Calculated properties

interstitial O near the interface of Al2O3 on cation-terminated In0.5Ga0.5As(001) (0.7 Å into the In0.5Ga0.5As from interface 2, the lower cation-terminated (001) face of In0.5Ga0.5As against Al2O3, bonded to 1 Al + 1 Ga + 1 In at charge 0, bonded to 1 Al + 1 Ga at charge -2) was studied in HISS (remark: one site in one model; a metastable level in HSE06; the defect moves or rebonds away from this site; not converged with the cell's size; the same calculation in HSE06 missed its lab check), where its transition level above valence band of In0.5Ga0.5As (-1/-2) equals 0.27 eV.